Calculated properties

* CsGd(SO$_4$)$_2$ (caesium gadolinium sulfate) in P$\bar{3}$, trigonal: DFT (r2SCAN) net moment 0.58 μB per atom
* TlCeW$_2$O$_8$ in C2/c, monoclinic: r2SCAN+U net moment 0.00 μB per atom